DFT results

1. oxo-transfer reaction IrCl(CO)2 + N2O → IrOCl(CO)2 + N2 in the gas phase: ωB97X-D3(BJ) (remark: a ground state's spin is unsure) r(Ir–O) for the bond formed in the first product 1.80 Å, Mayer bond index for the Ir-O bond formed in the first product 1.52, Hirshfeld charge q(Ir) in the first product 0.14 e
2. transition state of the gas-phase ligand exchange Ir(hfac)(CO)2 + Zn(C2H5)2 → Ir(C2H5)(CO)2 + Zn(C2H5)(hfac), singlet path; hfac: hexafluoroacetylacetonate: ωB97X-D3(BJ) d(Ir–O) of the breaking bond 2.07 Å, MBO of the breaking Ir–O bond 0.67, d(Zn–C) of the breaking bond 2.04 Å, MBO of the breaking Zn–C bond 0.81, incipient Ir–C bond distance 2.69 Å, BO_Mayer(Ir–C) of the forming bond 0.15
3. an intermediate of the gas-phase silylation Ir(acac)(cod) + SiH2Cl2 → Ir(SiHCl2)(cod) + Hacac, singlet, whose only reacting bonds are the old Ir-O and the new Ir-Si; Hacac: acetylacetone (enol), acac: acetylacetonate, cod: 1,5-cyclooctadiene: ωB97X-D3(BJ) r(Ir–O) of the scissile bond 2.07 Å, Mayer bond order (MBO) of the Ir–O bond cleaved during the reaction 0.79, r(H–Si) of the scissile bond 2.56 Å, Mayer bond order (MBO) of the H–Si bond cleaved during the reaction 0.08, Ir-Si bond distance (bond that forms during the reaction) 2.31 Å, MBO of the Ir–Si bond that forms in the reaction 0.88
4. transition state of the gas-phase protolysis Ir(acac)(cod) + (CH3)2NNH2 → Ir(CH3N(CH3)NH)(cod) + Hacac, singlet path; Hacac: acetylacetone (enol), acac: acetylacetonate, cod: 1,5-cyclooctadiene: ωB97X-D3(BJ) d(Ir–O) of the breaking bond 2.09 Å, MBO of the breaking Ir–O bond 0.37, d(H–N) of the breaking bond 2.28 Å, MBO of the breaking H–N bond 0.04, incipient Ir–N bond distance 2.00 Å, BO_Mayer(Ir–N) of the forming bond 0.76